According to r²SCAN, WMo8 (I4/mmm) has a compression modulus of 279 GPa.
At the phonons alone in r2SCAN, at 300 K level, Hf4GaC2 (Cmcm, orthorhombic) shows an electron λ_mfp (300 K, r2SCAN) of 5.3 nm.
According to HSE, AgZn2GaO4 (I-42m, tetragonal) has a calculated band gap of 1.65 eV.
According to r²SCAN, SmCu4Ag (F-43m, cubic) has a compression modulus of 116 GPa.